Simulation summary

* Ti3TlBi5 (space group P6/mmm): r²SCAN+rVV10 (remark: the crystal is unstable) energy given off on taking up F2 9.73 eV per molecule